PBE0-D3(BJ)//ωB97X-D3(BJ) predicts that the protonolysis reaction InCl3 + (CH3)2NNH2 → In(CH3N(CH3)NH)Cl2 + HCl in the gas phase has a reaction enthalpy at 298 K of 78.1 kJ/mol.

r2SCAN+rVV10 gives trigonal hafnium(IV) sulfide (HfS2) (P-3m1) (1T polytype, in tension along [2-1-10], other stresses relaxed) (remark: past the first instability in r2SCAN+rVV10) a gap between the layers (at 15% tensile strain) of 2.941 Å, a gap between the layers (at 17.5% tensile strain) of 2.895 Å, a gap between the layers (at 20% tensile strain) of 2.831 Å, a gap between the layers (at 22.5% tensile strain) of 2.742 Å, a gap between the layers (at 23.8% tensile strain) of 2.654 Å and a gap between the layers (at 25% tensile strain) of 2.546 Å.